DFT results

r2SCAN run on monoclinic Al2BP3 (space group Cm, monoclinic), neutral Al_{P} (site 2 of 6), pure-element reservoirs, 72-atom supercell finished: defect formation energy = 2.93 eV
r²SCAN+SOC run on BaAuCu (space group P-6m2), Zn substituting for Au, 1 in 8 (remark: doubtful: it includes the strain energy of another functional's geometry) finished: substitution energy = 1.08 eV
BEEF-vdW run on hexagonal CoTi5 (space group P6_3/mmc, hexagonal), (10-10) facet, slab thickness = 14.1 Å (remark: doubtful: it includes the strain energy of another functional's geometry) finished: surface energy = 1.84 J/m2
r²SCAN+SOC run on rhombohedral ordered Ag3In0.5Al0.5 (space group R-3, rhombohedral), neutral In_{Al}, pure-element reservoirs, 32-atom supercell finished: defect formation energy = -0.21 eV